Calculated properties

According to r²SCAN, the (10-10) surface of trigonal YAl2N3 in #164 (13.4 Å thick film) has an ionisation energy of 2.2 eV. According to HSE06@PBE, a film with its surfaces parallel to the (0001) planes of silicon nitride (~7 Å thick, outermost N replaced by Sb) has a calculated E_g^dir of 2.358 eV. At the r2SCAN+SOC level, the (0001) surface of Mg3Sn in P63/mmc (5.2 Å film) shows a calculated VBM–CBM gap of 0.0 eV. According to GGA-PBE, the (100) surface of orthorhombic TiMo in #65 (7.9 Å thick film) has a ⟨d_NN⟩ of 2.603 Å, a distance between the top and bottom atomic planes of the slab of 6.235 Å and a shortest interatomic contact of 2.554 Å. At the r²SCAN level, tetragonal PtNiAl2 in #139 shows an average volume per atom of 13 Å3/atom. According to GGA-PBE, CrMoCN in P3m1 (remark: doubtful; without LO-TO splitting) has a top zone-centre optical mode of 689 cm-1. At the r2SCAN+SOC level, the (001) surface of InTe in Fm-3m (9.4 Å film) shows a work function φ of 4.4 eV. According to GGA-PBEsol, rhombohedral CdZrN2 in #166 has a lattice parameter a of 3.300 Å, a c-axis length of 15.99 Å, a density of 7.652 g/cm³, a ⟨d_NN⟩ of 2.274 Å and a shortest interatomic contact of 2.217 Å. According to LDA, CuPt-ordered In0.5Ga0.5P in #160 has a calculated E_g^dir of 0.365 eV. Measurements on it find a band gap of 1.85 eV (CuPt-ordered, 298 K, ordered alloy, smallest gap observed). According to optB88-vdW, Cd substituting for Ga in GaAl in Aem2 (1 in 16) (remark: doubtful: it includes the strain energy of another functional's geometry) has a substitutional energy of 0.5 eV. At the LDA level, the (11-20) surface of WC-type niobium nitride (14.6 Å thick film) shows a surface energy of 3.4 J/m². At the GGA-PBEsol level, the (110) surface of PtPdAuIn in Pmm2 (4.8 Å film) shows an average DOS within approximately ±0.2 eV of the Fermi level of 0.370 states/eV per atom.